Simulation summary

Task: estimate the r2SCAN result for MgAlGe [Pnma].
Answer: abs(C_Q) for Al 1.74 MHz, highest NQR transition frequency for Al 0.523 MHz, V_zz(Ge) 3.98 ×10²¹ V/m², germanium electric field gradient (EFG) asymmetry parameter 0.36, abs(C_Q) for Ge 18.9 MHz and highest NQR transition frequency for Ge 3.11 MHz

Task: estimate the r2SCAN+U result for CoPdPt2O6 [Cmmm].
Answer: elastic shear modulus 76.7 GPa, Young's modulus of elasticity 206 GPa, Poisson's ratio 0.34, ρ 9.74 g/cc, bulk modulus B 217 GPa and universal elastic anisotropy index 1.3

Task: estimate the r2SCAN shifted to the HSE06 gap result for Sr2Ca(BO3)2 [C2/m].
Answer: absorption threshold for vertical transitions at α = 1 μm⁻¹ 6.86 eV, calculated onset energy in excess of the band gap E_g 1.17 eV, absorption threshold for vertical transitions at α = 10 μm⁻¹ 7.44 eV, α at 589 nm (direct transitions only) 0.00 per μm and η_max of an ideal 0.5 μm thick solar cell (direct transitions only) 0.0 %

Q: What does r2SCAN give for HfZr₅Si₄ [P4/m]?
A: The Hf 5d PDOS per atom integrated over occupied states is 3.0, the normalized first moment of the occupied Hf 5d projected density of states about E_F is -1.57 eV, the Zr 4d PDOS per atom integrated over occupied states is 3.2, the normalized first moment of the occupied Zr 4d projected density of states about E_F is -1.81 eV, the Si 3p PDOS per atom integrated over occupied states is 3.0 and the normalized first moment of the occupied Si 3p projected density of states about E_F is -2.98 eV.